Simulation summary

| formula | space group | method | calculated bandgap [eV] |
|---|---|---|---|
| CsZnGaTe3 | C222_1, #20 | DFT-r2SCAN | 1.6 |
| KLu2F7 | P4/mbm, #127 | DFT-HSE06 | 8.3 |
| Sc2Pd | I4/mcm, #140 | DFT-PBE | 0.0 |
| CeMgF6 | Fm-3m, #225 | DD-r2SCANH with spin-orbit coupling | 9.6 |
| RbCuThS3 | Pnma, #62 | DFT-r2SCAN | 1.7 |
| ReSeI | I-4m2 | DFT-HSE06 | 0.7 |
| PbBiAs2 | R3m, #160 | DFT-r2SCAN | 0.0 |
| RbLiAl2Se4 | Ima2, #46 | HSEsol | 3.7 |